Calculated properties

Compound & Functional & Remark & Activation barrier from the adsorbed reactant [eV] & Energy of the transition state relative to the gas-phase reactant [eV] \\
\hline
the reaction cyclo[CH(SiH3)CHCHCHCH]* → cyclo[CH(SiH2)CHCHCHCH]* + H* on Si/Ti-terminated C54-TiSi2(131) (axes a < b < c) & optB88-vdW//rev-vdW-DF2 & the same calculation in rev-vdW-DF2 missed its lab check & 0.08 & -2.11 \\